Simulation summary

tetragonal Na4USe5 (I4/m)
functional: r²SCAN+rVV10
heat of formation: -1.29 eV atom⁻¹

monoclinic NbSbO5 (C2/c)
functional: r²SCAN shifted to the HSE06 gap
refractive index in the long-wavelength limit: 2.11
ε∞: 4.47
refractive index at 589 nm: 2.17
long-wavelength Δn: 0.250
birefringence at 589 nm: 0.282
νd: 27

orthorhombic YBi2WO8 (Cmmm)
functional: r²SCAN
Im ε_inter at ħω = 0.5 eV: 15
Im ε_inter at ħω = 0.75 eV: 2.3
Im ε_inter at ħω = 1 eV: 0.37
Im ε_inter at ħω = 1.25 eV: 0.09
Im ε_inter at ħω = 1.5 eV: 0.06
Im ε_inter at ħω = 2 eV: 1.7

monoclinic Tl2PdF8 (C2/m)
functional: r²SCAN
volume per atom: 14.3 Å³/atom

La3GeS6 (Cmc21)
functional: r²SCAN+rVV10
E(VB) − E(VB−1) in the spin channel of the valence-band maximum: 1.49 eV

orthorhombic K2CaCdP2 (Ibam)
functional: r²SCAN+rVV10
heat of formation: -0.73 eV atom⁻¹

monoclinic CsSrVS4 (P21/m)
functional: r²SCAN+rVV10
heat of formation: -1.62 eV atom⁻¹

orthorhombic Rh2S3 (rhodium sesquisulfide) (Pbcn)
functional: r²SCAN shifted to the HSE06 gap
index of refraction for a-polarized light (589 nm): 5.12
b-axis refractive index at 589 nm: 5.71
refractive index n in the crystallographic c direction at λ = 589 nm: 5.84

monoclinic FrNb(PO4)2 (C2/m)
functional: r²SCAN
heat of formation: -2.60 eV atom⁻¹

Li2PtO3 (C2/m)
functional: r²SCAN
B/G ratio: 2.05
P-wave velocity VP: 5.02 km/s
S-wave velocity VS: 2.73 km/s
Debye velocity: 3.05 km/s
Debye temp.: 432 K
minimum lattice contribution to the thermal conductivity: 1.3 W/mK

tetragonal Sc5Ni2Ru (I4/mcm)
functional: r²SCAN
ρλ along the worst axis: 29.1 ×10⁻¹⁶ Ω m²

Heusler Pd2HfAl (Fm-3m)
functional: r²SCAN
D(EF): 0.55 per eV per atom

YAcBi2O6 (R3)
functional: r²SCAN
heat of formation: -2.46 eV atom⁻¹

SrScH5 (C2/c)
functional: HSE06
theoretical energy band gap: 2.57 eV

triclinic FePS3 (iron phosphorus trisulfide) (P-1)
functional: r²SCAN with spin–orbit coupling
magnetocrystalline anisotropy constant: 0.17 MJ/m³
E_MCA: 0.10 meV per magnetic atom

tetragonal ZrBi (P4/nmm)
functional: r²SCAN+rVV10
unscreened Drude ħω_p: 4.48 eV
smallest principal Drude plasma energy ħω_p: 2.54 eV
lowest plasmon energy: 16.49 eV
solar absorptance αs (opaque): 47 %
daylight transmittance of a 10 nm film: 20 %
hyperbolic spectral bandwidth Δ(ħω): 0.06 eV